First-principles data

According to r2SCAN with HSE06 band edges, Y5Si3/Si(001) has a φBn of 0.168 eV and a φBp of 0.951 eV.
According to r2SCAN+rVV10 with HSE06 band edges, a ZrS2/WSe2 van der Waals heterostructure has a conduction band lineup (ZrS2 measured from WSe2) of -1.42 eV.
At the r2SCAN+rVV10 with HSE06 band edges level, a Na(111) (Im-3m)/Si(111) (Fd-3m) Schottky contact (remark: this method failed a lab check: a barrier's change between two metals on one substrate) shows a φBn of 0.903 eV and a φBp of 0.213 eV. When Na on Si is measured, the Schottky barrier for electrons is 0.43 eV (300 K, n-type).
According to r2SCAN+rVV10, MoN(10-10) (P63mc) on a ThN(100) (Fm-3m) substrate has a work of separation of 2.80 J/m2, a shortest nearest-neighbor distance across the interface of 2.39 angstrom and a ΔΦ (MoN relative to ThN) of 2.02 eV.